First-principles data

- monoclinic Hf<sub>2</sub>Zr<sub>2</sub>SnS<sub>10</sub> (space group C2/m), two-dimensional crystal, thickness 1 layer: HSE06+D3(BJ) electron effective mass 0.44 m_e